crystal; symmetry; system; functional; remark; result
tungsten mononitride (WN); Pm-3m; migration of the Ir interstitial; optB86b-vdW on r²SCAN geometries; not checked against measurements; "migration barrier in all three dimensions 5.11 eV; transition-state solution energy of Ir, highest saddle, vs. elemental bulk Ir 7.82 eV; true interstitial energy above the ground-state configuration on a host lattice site 0.66 eV; direct interstitial hopping barrier (no intermediate substitutional configuration) 5.29 eV"
RuTi; Pm-3m; Zr diffusion by exchange with a vacancy, Zr substituting for Ru together with an Ru vacancy as the initial state, whose lowest-energy solute-vacancy complex places Zr on an Ti site; optB86b-vdW on r²SCAN geometries; "not checked against measurements; a structure wasn't relaxed in its final electronic state; an upper bound; activation energies built on it missed their lab check"; migration barrier in all three dimensions 4.31 eV
vanadium nitride (VN); P-6m2; migration of the Au interstitial; PBEsol on r²SCAN geometries; not checked against measurements; "E_m in the (001) plane 1.55 eV; migration barrier in all three dimensions 1.55 eV; transition-state solution energy of Au, highest saddle, vs. elemental bulk Au 17.25 eV"
ruthenium aluminide (RuAl); Pm-3m; In diffusion by exchange with a vacancy, substitutional on the Al site, paired with V_Al; optB86b-vdW on r²SCAN geometries; "not checked against measurements; a structure wasn't relaxed in its final electronic state; an upper bound; activation energies built on it missed their lab check"; "migration barrier in all three dimensions 3.26 eV; highest saddle-point energy for solute jumps, relative to the most stable solute–vacancy pair 3.18 eV"
ScAl; Pm-3m; Mn diffusion by exchange with a vacancy, substitutional on the Al site, paired with V_Al; RPBE on r²SCAN geometries; "not checked against measurements; the whole cell distorts, so it may depend on the cell's size; an upper bound; activation energies built on it missed their lab check"; "migration barrier in all three dimensions 2.46 eV; highest saddle-point energy for solute jumps, relative to the most stable solute–vacancy pair 1.41 eV"
Si monovacancy on the Si termination of ThSi2-type LaSi2(101); -; terminating atoms displaced, lowest energy found at the periodicity of the truncated bulk; RPBE; "the same calculation in r2SCAN missed its lab check on pure metals' adatoms; a lower path may exist; this form of the face wouldn't be stable in equilibrium"; E_m (⊥ [010]) 1.58 eV
iridium oxide (IrO2); P4_2/mnm; Mn diffusion by exchange with a vacancy, substitutional on the Ir site, paired with V_Ir; optB86b-vdW on r²SCAN geometries; "not checked against measurements; a saddle isn't fully relaxed; a lower path may be missing; activation energies built on it missed their lab check"; "migration barrier in all three dimensions 4.18 eV; highest saddle-point energy for solute jumps, relative to the most stable solute–vacancy pair 2.88 eV"
niobium nitride (NbN); P-6m2; Bi diffusion by exchange with a vacancy, substitutional on the N site, paired with V_N; optB86b-vdW on r²SCAN geometries; "not checked against measurements; an upper bound; activation energies built on it missed their lab check"; "E_m in the (001) plane 3.82 eV; upper bound on the migration barrier for three-dimensional diffusion 4.64 eV; highest saddle-point energy for solute jumps, relative to the most stable solute–vacancy pair 3.15 eV"
Ru2Al3; I4/mmm; Sn migration by the vacancy mechanism, starting from Sn on Ru's site and a vacancy of Ru, whose lowest pair has Sn moved to Al's site; optB86b-vdW on r²SCAN geometries; "not checked against measurements; an upper bound; activation energies built on it missed their lab check"; "E_m in the (001) plane 3.43 eV; upper bound on the migration barrier for three-dimensional diffusion 6.19 eV; highest saddle-point energy for solute jumps, relative to the most stable solute–vacancy pair 2.40 eV"
Ni2Al3; P-3m1; Zr diffusion by exchange with a vacancy, substitutional on the Ni site, paired with V_Ni; PBEsol on r²SCAN geometries; "not checked against measurements; a lower resting form in this method isn't counted; an upper bound; activation energies built on it missed their lab check"; "E_m in the (001) plane 2.24 eV; upper bound on the migration barrier for three-dimensional diffusion 2.43 eV; highest saddle-point energy for solute jumps, relative to the most stable solute–vacancy pair 1.26 eV"
diffusion of the pair of substitutional P and a vacancy on Si sites along the Σ5 (310)[001] symmetric tilt grain boundary in fluorite CoSi2; -; -; r2SCAN; "not checked against measurements; a lower path may exist"; activation energy for migration along [1-30] 3.22 eV
dinickel silicide (Ni2Si); Pnma; Sn diffusion by exchange with a vacancy, Ni sublattice, paired with V_Ni, lattice parameters b < a < c; PBEsol on r²SCAN geometries; "not checked against measurements; an upper bound; activation energies built on it missed their lab check"; "E_m along [010] 1.54 eV; upper bound on the migration barrier within the (001) plane 1.54 eV; upper bound on the migration barrier for three-dimensional diffusion 1.66 eV; highest saddle-point energy for solute jumps, relative to the most stable solute–vacancy pair 1.17 eV"
niobium diboride (NbB2); P6/mmm; Si diffusion by exchange with a vacancy, substitutional on the Nb site, paired with V_Nb; r2SCAN; "not checked against measurements; the ideal crystal is unstable in this method; a structure wasn't relaxed in its final electronic state; an upper bound; activation energies built on it missed their lab check"; "E_m in the (001) plane 4.02 eV; upper bound on the migration barrier for three-dimensional diffusion 6.65 eV; highest saddle-point energy for solute jumps, relative to the most stable solute–vacancy pair 0.25 eV"
diffusion of the interstitial N along the coherent interface of C54 TiSi2(001) with O-terminated α-quartz SiO2(0001); -; matched at 1:1 surface cells, rotated by 0.1°, SiO2 strained by -2.9% and -3.4%, with a the shortest axis and c the longest; PBEsol; "the same calculation in r2SCAN missed its lab check; an idealized interface"; "activation energy for migration along [110] 1.98 eV; migration energy barrier for the in-plane direction perpendicular to [110] 1.78 eV; migration barrier along the easiest direction, referenced to bulk 0.97 eV; migration barrier in the easiest direction minus the bulk's, plus the segregation energy -1.15 eV"
palladium silicide (Pd2Si); P-62m; migration of the Nb interstitial; PBEsol on r²SCAN geometries; "not checked against measurements; a lower, disordered structure isn't counted"; "E_m along [001] 2.52 eV; migration barrier in all three dimensions 3.44 eV; transition-state solution energy of Nb, highest saddle, vs. elemental bulk Nb 4.02 eV"
diffusion of the pair of substitutional Cl and a vacancy on Cu sites along the Σ5 (310)[001] symmetric tilt grain boundary in θ-CuAl2; -; -; RPBE; "not checked against measurements; a lower path may exist"; activation energy for migration along [001] 1.37 eV
trinickel silicide (Ni3Si); Pm-3m; Mn diffusion by exchange with a vacancy, substitutional on the Ni site, paired with V_Ni; PBEsol on r²SCAN geometries; "not checked against measurements; an upper bound; activation energies built on it missed their lab check"; "migration barrier in all three dimensions 1.13 eV; highest saddle-point energy for solute jumps, relative to the most stable solute–vacancy pair 0.80 eV"
boron nitride (BN); F-43m; migration of the Sn interstitial, path: the lowest for long-range travel, charge +2; PBEsol; not checked against measurements; E_mig 6.55 eV
NbAl3; I4/mmm; K migration by the vacancy mechanism, on Al's site, paired with a vacancy of Al; r2SCAN; "not checked against measurements; an upper bound; activation energies built on it missed their lab check"; "E_m in the (001) plane 1.98 eV; upper bound on the migration barrier for three-dimensional diffusion 2.66 eV; highest saddle-point energy for solute jumps, relative to the most stable solute–vacancy pair 1.35 eV"
zirconium carbide (ZrC); Fm-3m; migration of the Cr interstitial; optB86b-vdW on r²SCAN geometries; not checked against measurements; "migration barrier in all three dimensions 1.20 eV; transition-state solution energy of Cr, highest saddle, vs. elemental bulk Cr 7.32 eV"
TiSi2; Cmcm; In migration by the vacancy mechanism, on Si's site, paired with a vacancy of Si, axes a < c < b; optB86b-vdW on r²SCAN geometries; "not checked against measurements; activation energies built on it missed their lab check"; "E_m along [100] 0.71 eV; upper bound on the migration barrier within the (010) plane 0.73 eV; upper bound on the migration barrier for three-dimensional diffusion 2.21 eV; highest saddle-point energy for solute jumps, relative to the most stable solute–vacancy pair 0.26 eV"
diffusion of the pair of substitutional Mn and a vacancy on Si sites along the (114)[1-10] symmetric tilt grain boundary in C11b MoSi2; -; -; PBEsol; not checked against measurements; activation energy for migration along [1-10] 2.15 eV
osmium (Os); P6_3/mmc; Y diffusion by exchange with a vacancy, substitutional on the Os site, paired with V_Os; RPBE on r²SCAN geometries; not checked against measurements; "E_m in the (001) plane 2.88 eV; upper bound on the migration barrier for three-dimensional diffusion 3.05 eV; highest saddle-point energy for solute jumps, relative to the most stable solute–vacancy pair 0.78 eV; vacancy–solute binding energy, positive for attraction 0.92 eV"
titanium trialuminide (TiAl3); I4/mmm; Cd diffusion by exchange with a vacancy, substitutional on the Al site, paired with V_Al; RPBE on r²SCAN geometries; "not checked against measurements; an upper bound; activation energies built on it missed their lab check"; "E_m in the (001) plane 0.88 eV; upper bound on the migration barrier for three-dimensional diffusion 1.35 eV; highest saddle-point energy for solute jumps, relative to the most stable solute–vacancy pair 0.73 eV"
divanadium nitride (V2N); P-31m; migration of the Rh interstitial; PBEsol on r²SCAN geometries; not checked against measurements; "E_m in the (001) plane 2.06 eV; migration barrier in all three dimensions 2.98 eV; transition-state solution energy of Rh, highest saddle, vs. elemental bulk Rh 6.55 eV"
boundary diffusion of the substitutional-Ru/Rh-site-vacancy pair along the Σ3 (112) symmetric tilt boundary with [1-10] tilt axis in CsCl-type RhAl; -; -; RPBE; not checked against measurements; "activation energy for migration along [1-10] 3.12 eV; activation energy for migration along [11-1] 3.75 eV; migration barrier along the easiest direction, referenced to bulk -0.64 eV; migration barrier in the easiest direction minus the bulk's, plus the segregation energy -0.66 eV"
zirconium diboride (ZrB2); P6/mmm; Pt diffusion by exchange with a vacancy, substitutional on the Zr site, paired with V_Zr; r2SCAN; "not checked against measurements; an upper bound; activation energies built on it missed their lab check"; "E_m in the (001) plane 4.44 eV; highest saddle-point energy for solute jumps, relative to the most stable solute–vacancy pair 1.09 eV"
titanium monosilicide (TiSi); Pnma; Cd diffusion by exchange with a vacancy, substituting for Si, with an Si vacancy partner, cell setting b < c < a; PBEsol on r²SCAN geometries; "not checked against measurements; an upper bound; activation energies built on it missed their lab check"; "E_m along [100] 3.10 eV; upper bound on the migration barrier for three-dimensional diffusion 3.41 eV; highest saddle-point energy for solute jumps, relative to the most stable solute–vacancy pair 2.58 eV"
tungsten (W); Im-3m; Sc diffusion by exchange with a vacancy, substitutional on the W site, paired with V_W; optB86b-vdW on r²SCAN geometries; not checked against measurements; "migration barrier in all three dimensions 1.73 eV; highest saddle-point energy for solute jumps, relative to the most stable solute–vacancy pair 0.87 eV; vacancy–solute binding energy, positive for attraction 0.02 eV"
boundary diffusion of the substitutional-Ta/Al-site-vacancy pair along the Σ3 (111) symmetric tilt boundary with [1-10] tilt axis in CsCl-type IrAl; -; -; r2SCAN; not checked against measurements; "activation energy for migration along [1-10] 2.42 eV; activation energy for migration along [11-2] 2.42 eV; migration barrier along the easiest direction, referenced to bulk -1.95 eV; migration barrier in the easiest direction minus the bulk's, plus the segregation energy -2.30 eV"
MoN; Pnma; Y migration by the vacancy mechanism, on Mo's site, paired with a vacancy of Mo, axes b < c < a; r2SCAN; "not checked against measurements; the perfect host can distort, which makes this less sure; a structure wasn't relaxed in its final electronic state; activation energies built on it missed their lab check"; "E_m along [010] 3.40 eV; upper bound on the migration barrier within the (100) plane 3.59 eV; upper bound on the migration barrier for three-dimensional diffusion 3.73 eV; highest saddle-point energy for solute jumps, relative to the most stable solute–vacancy pair 0.87 eV"
Nb4N3; I4/mmm; Na diffusion by exchange with a vacancy, substitutional on the Nb site, paired with V_Nb; optB86b-vdW on r²SCAN geometries; "not checked against measurements; activation energies built on it missed their lab check"; "E_m in the (001) plane 3.43 eV; upper bound on the migration barrier for three-dimensional diffusion 4.66 eV; highest saddle-point energy for solute jumps, relative to the most stable solute–vacancy pair 2.53 eV"